Calculations on C₁₃H₁₅F₅OZn in P1̄ with r²SCAN+rVV10 yield a per-atom electron population of the occupied O(2p) states of 5.1, a mean energy of the filled oxygen 2p states measured from the valence band edge of -3.04 eV, a per-atom electron population of the occupied F(2p) states of 5.3 and a mean energy of the filled fluorine 2p states measured from the valence band edge of -5.86 eV.